First-principles data

compound & symmetry & method & remark & formation energy from the elements [eV atom⁻¹] \\
\hline
TaPtS$_4$ & P2/m & GGA-PBE & doubtful: it includes the strain energy of another functional's geometry & -0.6 \\